When Mn at the Σ13 (431) symmetric tilt grain boundary about [-111] in bcc Mo (area per solute atom of 1.01 nm²) is calculated with PBEsol (remark: only its sign in r2SCAN was checked against measurements), the solute-induced change in the work of separation per solute atom in the Rice-Wang model, lowest-energy site on either fracture surface (negative = embrittling) is 0.21 eV.
When the aqueous cleavage of the Sn-O bond of Sn(CH3)(OH)2-OSn(OH)2CH3 (a cluster model of a tin-oxo resist) by water (helped by NH3) (1 M etchant, +3 explicit H2O, hydrolytic cleavage) is calculated with ωB97M-V/C-PCM//B3LYP-D4 (remark: this method missed its lab check; the change with temperature is unreliable; the metal has fewer neighbors than in many solids, so may react far more easily than its film; the metal may hold too few waters; ωB97M-V's barriers on metals are below measured ones; forms with a further bridge, which can be much lower, were left out), the base-10 logarithm of the per-bond Eyring rate in s⁻¹ at 80 °C and an etchant concentration of 1 mol L⁻¹ is 8.1.
We ran r2SCAN+rVV10 on a Si atom (in ClHSi; bonded to H and Cl, and to 2 O of the surface) of the adsorbed product of the step O-H* + O-SiHCl2* → (O)2SiHCl* + HCl (earlier: SiHCl3 binds at O-H and loses Cl as HCl) on hydroxylated α-Al2O3(0001) (15.3 bridging OH/nm²) (adsorption density 0.73 nm⁻²) (remark: the product may have lower forms) and found that its vertical distance above the highest heavy atom of the adsorbate-free surface is 0.9 Å.
When the etch step (*O)3SiF + CF4(g) → (*O)2SiF2 + *OCF3 (CF4 breaking the Si-O back bond) on a-SiO2 (4.1 OH/nm²) (fourfold-coordinated Si, initially 1.58 Å from F and 1.60/1.61/1.63 Å from its O neighbors, 1.63 Å bond dissociates, 1.45 nm² simulation cell) is calculated with r2SCAN+rVV10 (remark: one patch of a glass that a learned potential made; one site of one small amorphous model; the reference surface relaxed to a lower form; the surface is metastable, as it has a lower form; charges from the smooth valence density), the q_Bader(reacting O) at the TS is -1.60 e, the q_Bader(reacting Si) at the TS is 3.27 e, the q_Bader(reacting C) at the TS is 2.67 e and the q_Bader(reacting F) at the TS is -0.84 e.
When dissociation of adsorbed NiCl2 into NiCl* and Cl* on Al-terminated NiAl(100) is calculated with RPBE//rev-vdW-DF2 (remark: this method puts whole depositions too far uphill), the reaction energy at infinite separation of the adsorbed species is -0.20 eV.
When Cr hopping between interstitial positions in hexagonal NbSi2 in #180 is calculated with RPBE on r2SCAN geometries (remark: not checked against measurements), the migration barrier E_m (∥ [001]) is 1.63 eV, the activation energy for migration in three dimensions is 1.77 eV and the highest saddle-point energy along the Cr diffusion path relative to bulk Cr is 4.30 eV.
When a free-standing 0.46 nm thick (0001) film of Ti in P63/mmc (2 atomic layers) is calculated with RPBE on rescaled r2SCAN geometries, the maximum atomic magnetic moment is 0.85 μ_B, the lowest site magnetic moment (largest moment taken as positive) is -0.85 μ_B and the summed site magnetic moments Σm_i per 2-atom cell is 0.00 μ_B.
We ran RPBE on rescaled r2SCAN geometries on an unsupported (110) film with a thickness of 1.06 nm, made of cubic AuAl2 in #225 (thickness of 5 atomic planes) (remark: this method missed its lab check on elements' work functions) and found that its electron work function is 4.45 eV.